1. difluorochloronium tetrafluoroborate (P2₁/c, #14): r²SCAN+rVV10 elastic constant (C46) 3.2 GPa